Calculated properties

Mn3SnN (R-3m), O substituting for N, 1 in 6; r²SCAN; near-Fermi-level density of states (DOS, window half-width ≈ 0.4 eV) 0.410 states/eV per atom; cell spin magnetic moment 0.000 Bohr magnetons; highest spin moment of any atom 3.377 Bohr magnetons
Sc4AlInN6 (C2/m, No. 12); GGA-PBEsol; calculated energy band gap 0.89 eV